{"formula": "MgCoIrSn", "sg": "F-43m", "case": "-3% biaxial strain in the (110) plane", "xc": "HLE17", "DOS within ~0.2 eV of EF [states/eV per atom]": 0.400, "average Fermi velocity [10⁵ m/s]": 6.350, "spin polarisation in the vicinity of the Fermi level [%]": 3.04, "largest on-site spin moment [μB]": 1.171}
{"formula": "CoPd4Ga5", "sg": "P4/mmm, No. 123", "case": "in the CoPd4Al5 lattice", "xc": "MS-B86bl", "net magnetic moment μ [Bohr magnetons per atom]": 0.09}
{"formula": "Ti3WSe3Te5", "sg": "P3m1", "xc": "r2SCAN+rVV10", "V/N [Å3/atom]": 25.5}
{"formula": "SrIn", "sg": "R-3m, No. 166", "case": "initial structure: R-3m", "xc": "HSE12s", "DOS within ~0.2 eV of EF [states/eV per atom]": 0.260, "average Fermi velocity [10⁵ m/s]": 3.181, "Voigt–Reuss–Hill shear modulus [GPa]": 14.93, "E_VRH [GPa]": 36.39, "elastic tensor component C11 [GPa]": 46.95, "elastic tensor component C12 [GPa]": 19.64}
{"formula": "LiInGeS4", "sg": "I-4, No. 82", "xc": "GAM", "lowest zone-centre optic mode frequency (negative when imaginary) [1/cm]": 90.85}
{"formula": "Fe7Pd9", "sg": "I4/mmm", "case": "-0.5% biaxial strain in the (110) plane", "xc": "PBEsol", "remark": "not the ground state", "net magnetic moment μ [Bohr magnetons per atom]": 0.24}
{"formula": "TaAu5", "sg": "P-62m", "xc": "EAM (force field)", "elastic tensor component C44 [GPa]": 16.76, "ν (Hill average)": 0.434, "aggregate compressional wave velocity VP [km s⁻¹]": 3.107, "shear sound speed (polycrystalline) [km s⁻¹]": 1.058, "Debye temperature derived from elastic moduli [K]": 138.0}
{"formula": "ScAgSe2", "sg": "C2/m", "xc": "SevenNet-l3i5+D3(BJ) (machine-learned potential)", "E_f [eV/atom]": -1.07}
{"formula": "Hg2Cd4S3Se3", "sg": "P3m1, No. 156", "case": "at a pressure of 1 GPa", "xc": "SCAN0", "calculated minimum direct band gap [eV]": 1.767}
{"formula": "Ti3NiPd2Ge2Si", "sg": "Amm2, No. 38", "xc": "r2SCAN", "E_f [eV/atom]": -0.75}
{"formula": "Y2ZrP3", "sg": "P-3m1, No. 164", "xc": "MACE-MPA-0 (machine-learned potential)", "lowest zone-centre optic mode frequency (negative when imaginary) [1/cm]": 109.3}
{"formula": "CoRu2Sb", "sg": "Fm-3m", "xc": "PBEsol", "DOS within ~0.2 eV of EF [states/eV per atom]": 1.057, "average Fermi velocity [10⁵ m/s]": 2.114, "spin polarisation in the vicinity of the Fermi level [%]": -39.41, "largest on-site spin moment [μB]": 1.780, "magneto-crystalline anisotropy energy per atom (positive values indicate an easy axis) [meV per atom]": 0.000, "K_MCA (> 0 for an easy axis) [MJ/m³]": 0.000}
{"formula": "C5H9NO3S", "sg": "P1", "xc": "rVV10", "E_f [eV/atom]": -0.49}
{"formula": "CdS", "sg": "P3m1, No. 156", "case": "in the HgS lattice", "xc": "r2SCAN+rVV10", "electron effective mass [m0]": 0.15, "experiment": "unstrained CdS (phase not stated): electron mass = 0.2 m_e (isotropic)"}
{"formula": "Mo3Ge", "sg": "P63/mmc, No. 194", "xc": "LDA", "E_f [eV/atom]": -0.01, "experiment": "Mo3Ge (Pm-3n): formation enthalpy = -21 kJ/mol"}
{"formula": "Cs2YInI6", "sg": "P4/mmm, No. 123", "xc": "PBEsol", "DOS within ~0.2 eV of EF [states/eV per atom]": 0.110}